Relaxed structures from a DFT study of interstitial O at the As core of the Frank partial of vacancy type in GaAs (F-43m)

They can include metastable forms and reference structures, such as a clean host or a free molecule. Learned potentials proposed many of the starting structures, and made any amorphous part.

The defect in the dipole's cell (As308Ga308O, charge -2), relaxed in r2SCAN:
617
Lattice="21.3215 -21.2769 -1.8854 20.0624 21.2769 1.9412 0 0 16.0337" pbc="T T T"
Ga 10.282 -3.577 -0.068
Ga 26.263 -11.025 0.037
As 26.279 -8.57 0.037
Ga 28.538 -7.633 0.02
As 33.065 -7.508 0.046
Ga 7.865 -6.585 0.03
As 21.719 -5.301 0.049
As 28.521 -5.22 0.027
As 14.86 -4.912 0.049
Ga 24.017 -4.533 0.041
Ga 17.212 -4.332 0.042
As 7.907 -4.116 0.016
Ga 30.564 -3.895 0.039
Ga 3.327 -2.949 0.008
As 24.126 -2.1 0.039
As 17.306 -1.92 0.042
Ga 29.564 -1.704 0.029
Ga 19.603 -1.169 0.045
Ga 26.388 -1.22 0.023
As 3.381 -0.467 -0.029
As 37.679 -0.361 0.045
As 19.061 -18.341 0.085
Ga 21.444 -17.577 0.088
As 21.55 -15.112 0.07
Ga 23.909 -14.333 0.064
Ga 16.925 -14.084 0.072
As 23.947 -11.868 0.052
As 16.986 -11.618 0.065
Ga 19.334 -10.939 0.063
Ga 12.428 -10.374 0.065
As 19.377 -8.49 0.059
As 12.452 -7.927 0.069
Ga 21.697 -7.746 0.051
Ga 14.814 -7.345 0.055
Ga 35.26 -6.294 0.057
As 35.266 -3.758 0.05
Ga 37.619 -2.861 0.052
As 12.687 1.883 0.283
As 6.94 -0.577 1.93
Ga 4.645 0.336 1.938
As 7.27 6.236 1.935
Ga 9.466 7.456 1.888
As 14.071 7.563 1.948
As 9.537 9.938 1.924
Ga 11.675 11.268 1.94
As 21.017 17.561 1.945
Ga 29.678 -10.663 2.041
As 29.757 -8.194 2.043
Ga 25.143 -7.756 2.044
As 8.975 -7.506 2.037
Ga 11.334 -6.916 2.036
Ga 31.889 -6.823 2.049
As 25.156 -5.306 2.042
As 11.367 -4.451 1.996
Ga 27.42 -4.393 2.029
As 31.89 -4.308 2.044
Ga 13.736 -3.945 2.013
As 4.487 -3.81 2.015
Ga 6.872 -3.095 2.022
Ga 34.044 -2.954 2.047
As 27.75 -1.96 2.03
As 13.76 -1.509 1.952
Ga 23.012 -1.239 2.045
Ga 16.152 -1.084 2.011
As 34.046 -0.313 2.037
Ga 38.927 0.451 2.047
Ga 31.867 1.003 2.025
As 23.015 1.189 2.032
Ga 25.316 1.968 2.024
Ga 18.492 2.095 2.047
As 4.814 2.835 1.978
As 32.137 3.491 2.016
Ga 34.52 4.045 2.021
As 25.305 4.377 2.018
As 18.555 4.521 2.043
Ga 27.645 4.958 2.014
Ga 20.837 5.311 2.028
As 34.632 6.534 2.013
As 27.719 7.391 1.999
As 20.841 7.749 1.992
Ga 30.095 7.902 1.999
Ga 16.305 8.536 1.974
Ga 23.154 8.5 1.994
As 30.119 10.358 1.989
As 23.183 10.942 1.977
As 16.286 10.985 1.957
Ga 25.523 11.64 1.98
Ga 18.589 11.849 1.966
As 25.56 14.085 1.966
As 18.617 14.307 1.953
Ga 20.958 15.103 1.958
As 22.613 -18.401 2.103
Ga 17.905 -17.484 2.09
As 25.077 -15.139 2.076
As 18.037 -15.002 2.076
Ga 20.4 -14.272 2.077
Ga 27.412 -14.256 2.059
As 20.464 -11.808 2.065
As 27.439 -11.762 2.053
As 13.532 -11.297 2.072
Ga 22.799 -11.037 2.059
Ga 15.886 -10.688 2.067
As 22.835 -8.579 2.053
As 15.917 -8.238 2.065
Ga 18.266 -7.606 2.061
As 18.301 -5.173 2.062
Ga 20.614 -4.445 2.052
As 20.708 -2.009 2.054
As 16.22 1.304 2.056
Ga 7.177 3.69 2.09
Ga 13.967 5.155 2.097
As 11.636 4.406 2.566
As 10.279 0.408 2.86
As 10.845 6.621 3.734
Ga 8.045 0.595 3.844
Ga 12.841 8.137 3.93
As 12.875 10.604 3.941
As 15.132 14.209 3.946
As 17.484 17.586 3.943
Ga 19.854 18.4 3.949
As 19.941 20.879 3.943
Ga 28.514 -7.599 4.038
As 33.072 -7.518 4.047
Ga 7.902 -6.509 4.033
As 28.507 -5.197 4.041
As 14.821 -4.85 4.047
Ga 24.019 -4.535 4.047
As 8.019 -4.033 4.007
Ga 30.562 -3.892 4.045
As 35.269 -3.757 4.047
Ga 10.427 -3.42 4.044
Ga 3.35 -2.93 4.019
As 24.128 -2.101 4.046
Ga 29.561 -1.701 4.017
Ga 19.566 -1.162 4.046
Ga 26.391 -1.223 4.04
As 3.487 -0.448 4.008
As 37.682 -0.36 4.046
Ga 1.145 0.398 4
As 30.528 0.508 4.033
Ga 35.339 0.513 4.031
O 13.273 1.245 4.026
As 26.411 1.159 4.04
Ga 21.881 2.031 4.027
Ga 11.562 2.242 3.999
As 35.588 3.05 4.028
Ga 3.676 3.655 4.003
As 28.73 4.142 4.037
As 21.93 4.466 4.036
Ga 31.114 4.507 4.032
Ga 24.231 5.216 4.04
Ga 17.387 5.274 4.04
As 31.199 6.967 4.01
Ga 33.561 7.516 4.018
As 24.275 7.647 3.997
As 17.41 7.722 3.992
Ga 26.611 8.318 3.982
Ga 19.706 8.566 3.997
As 26.645 10.753 3.978
As 19.731 11.019 3.974
Ga 29.018 11.311 3.988
Ga 15.1 11.718 3.959
Ga 22.06 11.805 3.979
As 22.109 14.261 3.965
Ga 24.465 15 3.973
Ga 17.447 15.113 3.955
As 19.064 -18.341 4.1
Ga 21.449 -17.579 4.111
As 21.549 -15.114 4.087
Ga 23.907 -14.334 4.084
Ga 16.925 -14.089 4.077
As 23.939 -11.868 4.069
As 16.987 -11.623 4.067
Ga 26.25 -11.022 4.06
Ga 19.334 -10.939 4.067
Ga 12.427 -10.319 4.06
As 26.27 -8.566 4.054
As 19.377 -8.49 4.061
As 12.434 -7.858 4.056
Ga 21.698 -7.746 4.056
Ga 14.798 -7.294 4.052
Ga 35.262 -6.293 4.058
As 21.72 -5.301 4.053
Ga 17.184 -4.299 4.061
Ga 37.622 -2.86 4.058
As 17.251 -1.884 4.064
Ga 12.992 -0.671 4.136
As 19.59 1.27 4.053
Ga 15.014 1.953 4.066
As 8.362 3.006 4.077
As 15.123 4.373 4.072
As 10.7 -1.102 4.734
Ga 28.618 1.85 4.792
Ga 9.537 7.253 5.835
As 7.131 -0.527 5.943
As 9.587 9.819 5.859
Ga 11.673 11.25 5.933
Ga 29.705 -10.702 5.981
As 15.912 -8.241 6.047
As 29.769 -8.219 6.015
As 8.981 -7.497 6.04
Ga 31.889 -6.824 6.043
Ga 27.418 -4.385 6.048
As 31.891 -4.304 6.047
As 4.527 -3.786 6.013
Ga 6.925 -3.05 5.991
As 27.766 -1.955 6.043
Ga 22.997 -1.245 6.044
As 34.109 -0.344 6.043
Ga 4.785 0.336 6.014
Ga 31.928 0.882 6.033
As 22.955 1.183 6.039
Ga 25.232 1.928 6.032
As 4.835 2.84 6.035
As 32.135 3.428 6.023
Ga 7.184 3.717 6.031
Ga 34.506 4.036 6.028
As 25.348 4.36 6.025
Ga 27.672 5.093 6.019
Ga 20.813 5.312 6.034
As 7.264 6.236 5.961
As 34.63 6.527 6.019
As 13.979 7.419 5.955
As 27.707 7.492 6.006
As 20.861 7.753 5.996
Ga 30.101 7.93 6.007
Ga 16.22 8.469 5.983
Ga 23.172 8.516 5.998
As 30.128 10.385 5.997
As 16.266 10.94 5.965
As 23.2 10.96 5.983
Ga 25.547 11.653 5.987
Ga 18.573 11.831 5.973
As 25.598 14.11 5.974
As 18.616 14.297 5.96
Ga 20.96 15.105 5.965
As 21.033 17.567 5.953
As 22.627 -18.401 6.127
Ga 17.9 -17.483 6.099
As 25.094 -15.136 6.091
As 18.033 -15.001 6.085
Ga 20.393 -14.269 6.086
Ga 27.439 -14.255 6.094
As 20.459 -11.805 6.074
As 27.449 -11.764 6.067
As 13.526 -11.284 6.063
Ga 22.793 -11.033 6.07
Ga 15.883 -10.688 6.061
As 22.832 -8.575 6.063
Ga 25.139 -7.749 6.057
Ga 18.261 -7.61 6.061
Ga 11.351 -6.923 6.084
As 25.155 -5.3 6.053
As 18.298 -5.179 6.056
As 11.371 -4.481 6.094
Ga 20.609 -4.448 6.054
Ga 13.738 -3.962 6.085
Ga 34.061 -2.97 6.052
As 20.693 -2.015 6.05
Ga 38.93 0.452 6.052
As 16.181 1.337 6.118
Ga 18.47 2.11 6.061
As 18.52 4.536 6.064
Ga 13.907 4.945 6.094
As 13.935 -1.546 6.202
Ga 16.271 -1.064 6.162
As 12.027 3.308 6.289
Ga 28.619 1.851 7.263
As 10.712 6.751 7.879
Ga 12.822 8.123 7.948
As 12.867 10.6 7.94
As 17.488 17.59 7.949
As 19.956 20.881 7.945
Ga 28.537 -7.63 8.035
Ga 7.873 -6.556 8.036
As 28.52 -5.218 8.041
As 7.932 -4.093 8.011
Ga 3.366 -2.935 8.018
As 24.126 -2.097 8.047
Ga 29.563 -1.704 8.046
Ga 26.389 -1.22 8.035
As 3.498 -0.454 8.009
Ga 8.45 0.154 7.989
Ga 1.155 0.398 8.004
As 30.526 0.508 8.031
As 26.414 1.162 8.024
As 8.48 2.829 8.02
As 35.585 3.049 8.034
Ga 3.695 3.658 8.035
As 28.73 4.146 8.005
As 21.929 4.468 8.034
Ga 31.115 4.509 8.01
Ga 24.23 5.218 8.009
As 31.199 6.97 8.009
Ga 33.558 7.526 8.013
As 24.272 7.65 8.007
As 17.449 7.788 7.985
Ga 26.609 8.32 8.024
Ga 19.74 8.601 7.99
As 26.644 10.755 8.002
As 19.751 11.047 7.978
Ga 29.016 11.322 7.996
Ga 15.092 11.72 7.959
Ga 22.077 11.826 7.983
As 15.13 14.214 7.951
As 22.127 14.28 7.969
Ga 24.485 15.023 7.971
Ga 17.448 15.116 7.959
Ga 19.863 18.402 7.954
As 19.058 -18.341 8.108
Ga 21.44 -17.577 8.116
As 21.548 -15.112 8.091
Ga 23.905 -14.328 8.085
Ga 16.922 -14.081 8.083
As 23.944 -11.862 8.074
As 16.982 -11.614 8.07
Ga 26.258 -11.012 8.069
Ga 19.33 -10.935 8.074
Ga 12.423 -10.355 8.073
As 26.276 -8.56 8.061
As 19.373 -8.487 8.066
As 12.444 -7.905 8.077
Ga 21.694 -7.742 8.064
As 33.066 -7.502 8.053
Ga 14.813 -7.355 8.061
Ga 35.262 -6.29 8.068
As 21.717 -5.298 8.058
As 14.858 -4.932 8.052
Ga 24.015 -4.529 8.054
Ga 17.207 -4.335 8.075
Ga 30.564 -3.895 8.052
As 35.269 -3.756 8.064
Ga 10.291 -3.451 8.108
Ga 37.623 -2.86 8.065
As 17.348 -1.928 8.137
Ga 19.632 -1.169 8.087
Ga 12.606 -0.573 8.093
As 37.682 -0.361 8.057
Ga 35.338 0.511 8.055
As 19.607 1.262 8.053
Ga 21.891 2.032 8.054
Ga 10.622 4.212 8.145
As 15.143 4.512 8.143
Ga 17.4 5.364 8.071
Ga 15.049 2.111 8.152
As 12.639 1.902 8.38
As 10.372 -1.136 8.838
Ga 9.466 7.494 9.832
As 9.531 9.965 9.906
Ga 11.679 11.276 9.936
Ga 29.682 -10.668 10.045
As 8.966 -7.524 10.047
Ga 27.422 -4.396 10.047
Ga 13.743 -4.052 10.049
As 4.489 -3.819 10.033
Ga 6.876 -3.115 10.013
As 27.753 -1.963 10.044
As 13.787 -1.652 10.04
As 7.043 -0.608 9.994
As 34.042 -0.314 10.048
Ga 4.737 0.321 10.035
Ga 31.864 1.003 10.039
As 23.028 1.189 10.049
Ga 25.325 1.97 10.041
As 4.928 2.826 10.036
As 32.134 3.491 10.03
Ga 34.516 4.046 10.032
As 25.309 4.379 10.03
Ga 27.647 4.961 10.027
Ga 20.826 5.314 10.038
As 7.32 6.184 9.975
As 34.629 6.535 10.019
As 27.72 7.394 10.012
As 14.078 7.6 9.961
As 20.842 7.754 10.007
Ga 30.096 7.908 10.013
Ga 23.156 8.505 10.008
Ga 16.316 8.557 9.987
As 30.117 10.365 10.001
As 23.187 10.948 9.991
As 16.294 11.003 9.971
Ga 25.527 11.65 9.995
Ga 18.599 11.862 9.978
As 25.57 14.095 9.981
As 18.629 14.319 9.966
Ga 20.973 15.116 9.97
As 21.045 17.574 9.958
As 22.633 -18.401 10.118
Ga 17.891 -17.481 10.103
As 25.083 -15.139 10.09
As 18.03 -14.999 10.089
Ga 20.391 -14.266 10.089
Ga 27.429 -14.286 10.066
As 20.457 -11.803 10.078
As 27.448 -11.783 10.068
As 13.533 -11.309 10.071
Ga 22.792 -11.03 10.074
Ga 15.887 -10.698 10.079
As 22.832 -8.573 10.067
As 15.922 -8.254 10.072
As 29.759 -8.198 10.056
Ga 25.139 -7.744 10.062
Ga 18.27 -7.621 10.077
Ga 11.338 -6.971 10.088
Ga 31.89 -6.826 10.062
As 25.155 -5.298 10.057
As 18.315 -5.191 10.077
As 11.361 -4.533 10.088
Ga 20.623 -4.451 10.069
As 31.889 -4.309 10.058
Ga 34.043 -2.956 10.061
As 20.744 -2.017 10.081
Ga 23.038 -1.239 10.065
Ga 16.145 -1.095 10.098
Ga 38.93 0.451 10.053
As 16.25 1.304 10.089
Ga 18.511 2.092 10.058
Ga 7.363 3.599 10.054
As 18.541 4.524 10.053
Ga 13.951 5.2 10.165
As 11.538 4.665 10.634
As 12.746 1.459 11.302
As 10.827 6.82 11.734
Ga 12.872 8.222 11.94
As 19.949 20.878 11.939
Ga 7.856 -6.596 12.049
As 7.896 -4.132 12.039
Ga 3.332 -2.95 12.027
Ga 29.564 -1.705 12.033
As 3.43 -0.467 12.005
Ga 1.109 0.4 12.006
As 30.529 0.506 12.049
Ga 35.332 0.512 12.04
Ga 21.893 2.029 12.043
Ga 14.985 2.061 12.023
As 35.578 3.05 12.041
Ga 3.712 3.656 12.011
As 21.931 4.464 12.041
Ga 31.112 4.506 12.047
As 31.196 6.965 12.024
Ga 33.559 7.509 12.026
As 24.27 7.643 12.011
As 17.425 7.762 12.009
Ga 26.607 8.309 11.996
Ga 19.721 8.585 12.014
As 12.882 10.663 11.955
As 26.636 10.741 11.993
As 19.736 11.033 11.99
Ga 29.008 11.3 12.002
Ga 15.114 11.745 11.973
Ga 22.064 11.809 11.993
As 15.137 14.227 11.961
As 22.109 14.263 11.98
Ga 24.464 14.993 11.985
Ga 17.454 15.121 11.968
As 17.49 17.592 11.957
Ga 19.862 18.401 11.958
As 19.052 -18.34 12.106
Ga 21.434 -17.575 12.108
As 21.542 -15.11 12.094
Ga 23.899 -14.327 12.089
Ga 16.921 -14.09 12.094
As 23.938 -11.862 12.078
As 16.984 -11.625 12.085
Ga 26.251 -11.018 12.064
Ga 19.332 -10.944 12.085
Ga 12.434 -10.38 12.076
As 26.271 -8.563 12.064
As 19.38 -8.498 12.08
As 12.457 -7.94 12.069
Ga 21.7 -7.748 12.075
Ga 28.522 -7.61 12.058
As 33.068 -7.509 12.068
Ga 14.816 -7.351 12.079
Ga 35.262 -6.29 12.077
As 21.726 -5.305 12.072
As 28.509 -5.205 12.06
As 14.856 -4.921 12.067
Ga 24.023 -4.533 12.067
Ga 17.206 -4.33 12.079
Ga 30.562 -3.897 12.063
As 35.267 -3.756 12.064
Ga 10.28 -3.631 12.132
Ga 37.62 -2.86 12.071
As 24.143 -2.101 12.07
As 17.303 -1.917 12.079
Ga 19.603 -1.168 12.067
Ga 26.403 -1.223 12.06
Ga 12.71 -0.781 12.089
As 37.674 -0.361 12.05
Ga 8.198 0.08 12.088
As 26.412 1.159 12.06
As 19.607 1.263 12.064
As 8.543 2.593 12.096
As 28.728 4.139 12.052
As 15.165 4.456 12.11
Ga 24.23 5.212 12.05
Ga 17.422 5.326 12.058
Ga 11.064 2.888 12.295
As 10.334 -1.221 12.743
Ga 28.619 1.848 12.812
As 7.3 6.146 13.937
Ga 9.524 7.283 13.853
As 9.586 9.833 13.877
Ga 29.716 -10.724 14.016
As 29.774 -8.235 14.042
As 4.459 -3.831 14.038
Ga 6.835 -3.137 14.048
Ga 4.629 0.336 14.017
Ga 31.928 0.881 14.05
As 4.9 2.825 14.017
As 32.131 3.427 14.04
Ga 34.502 4.034 14.045
As 25.344 4.356 14.04
Ga 27.668 5.085 14.036
Ga 20.826 5.302 14.046
As 34.627 6.524 14.033
As 13.97 7.476 13.983
As 27.701 7.482 14.022
As 20.855 7.743 14.012
Ga 30.095 7.918 14.023
Ga 16.23 8.488 14.005
Ga 23.164 8.5 14.014
As 30.122 10.369 14.011
As 23.182 10.939 14
As 16.265 10.955 13.984
Ga 11.676 11.263 13.958
Ga 25.525 11.615 14.003
Ga 18.574 11.834 13.991
As 25.557 14.062 13.992
As 18.61 14.298 13.977
Ga 20.954 15.098 13.98
As 21.019 17.559 13.969
As 22.608 -18.402 14.109
Ga 17.898 -17.483 14.113
As 25.087 -15.135 14.085
As 18.031 -15.001 14.102
Ga 20.393 -14.27 14.101
Ga 27.439 -14.273 14.066
As 20.459 -11.806 14.092
As 27.454 -11.779 14.054
As 13.532 -11.307 14.09
Ga 22.794 -11.035 14.086
Ga 15.887 -10.7 14.09
As 22.834 -8.577 14.081
As 15.922 -8.255 14.086
Ga 25.141 -7.752 14.072
Ga 18.27 -7.624 14.083
As 8.964 -7.537 14.061
Ga 11.353 -7.058 14.081
Ga 31.888 -6.827 14.069
As 25.157 -5.302 14.071
As 18.314 -5.195 14.077
As 11.406 -4.637 14.068
Ga 20.62 -4.454 14.075
Ga 27.421 -4.388 14.066
As 31.891 -4.306 14.068
Ga 13.757 -4.032 14.077
Ga 34.06 -2.97 14.071
As 20.711 -2.021 14.073
As 27.769 -1.957 14.066
As 13.866 -1.609 14.071
Ga 23.01 -1.246 14.067
Ga 16.214 -1.06 14.076
As 6.898 -0.616 14.06
As 34.11 -0.344 14.06
Ga 38.902 0.452 14.06
As 22.952 1.181 14.062
As 16.159 1.342 14.056
Ga 25.23 1.925 14.052
Ga 18.461 2.096 14.053
Ga 7.335 3.59 14.055
As 18.538 4.526 14.066
Ga 13.986 5.028 14.147
As 12.005 3.5 14.53
As 10.334 -1.157 15.303
Ga 28.619 1.848 15.284
Ga 12.661 -0.531 15.917
As 10.667 6.806 15.922
As 19.914 20.876 15.945
Ga 8.269 0.218 15.991
Ga 1.075 0.4 16.009
As 30.529 0.507 16.049
As 26.413 1.162 16.043
Ga 3.676 3.662 15.999
As 28.727 4.144 16.024
Ga 31.112 4.505 16.029
Ga 24.228 5.208 16.027
As 31.198 6.965 16.027
Ga 33.561 7.51 16.036
As 24.264 7.638 16.026
As 17.45 7.785 16.003
Ga 12.809 8.134 15.991
Ga 26.602 8.303 16.043
Ga 19.74 8.595 16.008
As 12.858 10.606 15.971
As 26.631 10.734 16.02
As 19.742 11.038 15.997
Ga 29.004 11.287 16.015
Ga 15.089 11.72 15.983
Ga 22.066 11.808 16.002
As 15.125 14.212 15.972
As 22.102 14.259 15.989
Ga 24.454 14.982 15.99
Ga 17.442 15.111 15.978
As 17.477 17.585 15.967
Ga 19.847 18.397 15.969
Ga 35.337 0.511 16.075
As 19.579 1.261 16.066
Ga 21.872 2.026 16.072
Ga 15.088 2.104 16.105
As 8.449 2.854 16.143
As 35.583 3.049 16.051
As 15.215 4.5 16.149
As 21.928 4.461 16.053
Ga 17.457 5.363 16.08
Ga 10.564 4.326 16.318
